Computed values

| Crystal | Case | Functional | Remark | Result |
|---|---|---|---|---|
| 4H-silicon carbide | Y-for-C substitution, polytype 4H, site C(k), defect charge +2, unpaired electrons: 1, Y off-site after relaxation, defect density 1e20 cm^-3, scattering by free carriers excluded | PBEsol (partly with r²SCAN force constants) + T-matrix and Boltzmann transport | the same calculation in r2SCAN missed its lab check on dopants that give free carriers; leaves out scattering by the defect's spin or reorientation; from a small supercell, whose images affect the defect strongly | mean rate of pure mass-difference scattering of phonons by defects at 2 THz 0.76 ns⁻¹; mean rate of pure mass-difference scattering of phonons by defects at 3 THz 5.4 ns⁻¹; mean rate of pure mass-difference scattering of phonons by defects at 4 THz 32 ns⁻¹; mean rate of pure mass-difference scattering of phonons by defects at 6 THz 310 ns⁻¹; mean rate of pure mass-difference scattering of phonons by defects at 8 THz 79 ns⁻¹; mean rate of pure mass-difference scattering of phonons by defects at 12 THz 71 ns⁻¹ |
| monoclinic gallium oxide | Au-for-Ga substitution, 1×10²⁰ defects per cm³ on octahedral gallium sites, each of charge +2, ignoring scattering by free electrons and holes | r²SCAN + T-matrix and Boltzmann transport | this method missed its lab check on dopants that give free carriers; the longest shear waves are probably too slow | mean rate of pure mass-difference scattering of phonons by defects at 1 THz 0.32 ns⁻¹ |